First-principles data

Q: What does r2SCAN meta-GGA give for Sr2Pd6ZnAs (space group C2/m)?
A: The absorption of a small sphere in water (400 to 700 nm) is 17 μm²/μm³ and the absorption of a small sphere in water (700 to 1350 nm) is 6.3 μm²/μm³.

Q: What does r2SCAN meta-GGA give for YNbSi (space group #129)?
A: The absorption of a small sphere in water (400 to 700 nm) is 12 μm²/μm³ and the absorption of a small sphere in water (700 to 1350 nm) is 5.0 μm²/μm³.

Task: estimate the r2SCAN meta-GGA result for Y3Ga2Si2 (space group #12).
Answer: absorption of a small sphere in water (400 to 700 nm) 13 μm²/μm³ and absorption of a small sphere in water (700 to 1350 nm) 7.4 μm²/μm³

Q: What does r2SCAN meta-GGA give for Rh4Zn2AlSn (space group #123)?
A: The absorption of a small sphere in water (400 to 700 nm) is 16 μm²/μm³ and the absorption of a small sphere in water (700 to 1350 nm) is 6.1 μm²/μm³.

Q: What does r2SCAN meta-GGA give for Ba3GaSb2O9 (space group #164)?
A: The absorption of a small sphere in water (400 to 700 nm) is 4.7 μm²/μm³ and the absorption of a small sphere in water (700 to 1350 nm) is 25 μm²/μm³.

Q: What does r2SCAN meta-GGA give for Ca2PtZn3Ge4 (space group #115)?
A: The absorption of a small sphere in water (400 to 700 nm) is 16 μm²/μm³ and the absorption of a small sphere in water (700 to 1350 nm) is 5.2 μm²/μm³.

Task: estimate the r2SCAN meta-GGA result for Sm3Ru2Ge4 (space group #12).
Answer: absorption of a small sphere in water (400 to 700 nm) 15 μm²/μm³ and absorption of a small sphere in water (700 to 1350 nm) 6.4 μm²/μm³

Task: estimate the r2SCAN meta-GGA result for Y2Ni4Sn3 (space group #64).
Answer: absorption of a small sphere in water (400 to 700 nm) 18 μm²/μm³ and absorption of a small sphere in water (700 to 1350 nm) 6.3 μm²/μm³

Task: estimate the r2SCAN meta-GGA result for YAg8Ga4 (space group #139).
Answer: absorption of a small sphere in water (400 to 700 nm) 17 μm²/μm³ and absorption of a small sphere in water (700 to 1350 nm) 3.6 μm²/μm³

Task: estimate the r2SCAN meta-GGA result for TaNb2Zn (space group P4mm).
Answer: absorption of a small sphere in water (400 to 700 nm) 12 μm²/μm³ and absorption of a small sphere in water (700 to 1350 nm) 3.7 μm²/μm³

Q: What does r2SCAN meta-GGA give for SrRuZnP (space group #129)?
A: The absorption of a small sphere in water (400 to 700 nm) is 25 μm²/μm³ and the absorption of a small sphere in water (700 to 1350 nm) is 6.3 μm²/μm³.

Q: What does r2SCAN meta-GGA give for Y3Rh2Pd (space group P4/mmm)?
A: The absorption of a small sphere in water (400 to 700 nm) is 26 μm²/μm³ and the absorption of a small sphere in water (700 to 1350 nm) is 6.3 μm²/μm³.

Q: What does r2SCAN meta-GGA give for VMn2Co5 (space group #139)?
A: The absorption of a small sphere in water (400 to 700 nm) is 9.9 μm²/μm³ and the absorption of a small sphere in water (700 to 1350 nm) is 2.8 μm²/μm³.

Q: What does r2SCAN meta-GGA give for Ca5AuGa4 (space group #123)?
A: The absorption of a small sphere in water (400 to 700 nm) is 30 μm²/μm³ and the absorption of a small sphere in water (700 to 1350 nm) is 4.8 μm²/μm³.

Task: estimate the r2SCAN meta-GGA result for ScBe5 (space group #191).
Answer: absorption of a small sphere in water (400 to 700 nm) 18 μm²/μm³ and absorption of a small sphere in water (700 to 1350 nm) 9.1 μm²/μm³

Task: estimate the r2SCAN meta-GGA result for La2Pt3SnGe4 (space group P-4m2).
Answer: absorption of a small sphere in water (400 to 700 nm) 14 μm²/μm³ and absorption of a small sphere in water (700 to 1350 nm) 5.8 μm²/μm³